pristine Pt(111), surface Pt atom (bonded to 9 Pt, and to C of the adsorbate; 0.1 Å above the adsorbate-free surface's top heavy atom; one of 3 alike) beside the adsorbed product of the step Ru(dmbd)(CO)3 → Ru(dmbd)(CO)2* + CO* (dmbd = 2,3-dimethylbutadiene), at a coverage of 0.94/nm²
functional: r²SCAN+rVV10
remark: the program warned about the relaxation's electronic state; the product may have lower forms
shortest Pt–Pt bond: 2.73 Å
longest Pt–Pt bond length: 2.90 Å
platinum–carbon bond distance to the adsorbate: 2.07 Å